DFT results

cubic ordered Si0.875Ge0.125 [#215] was studied in LDA, where its V/N equals 20.0 Å^3/atom.

Within LDA, monoclinic Al2Ga2PSb2As [#5] is found to have a V/N of 24.3 Å^3/atom.